r2SCAN+rVV10 run on clean p(2×2)-reconstructed Si(100) surface with asymmetric dimers, band of the symmetric C-H stretch of CH2 bonded to C and N (the lower in wavenumber of 2 such; one mode per cell) at the reacting site after the step Hf(NEtMe)4 → Hf(NEtMe)3* + NEtMe*, computational cell 1.2 nm² in area (remark: not checked against measurements; this method's intensities are noisy on Si and Ge, and weak ones by twofold or more; the product may have lower forms) finished: infrared intensity (per cell, field normal to the surface) = 13 km/mol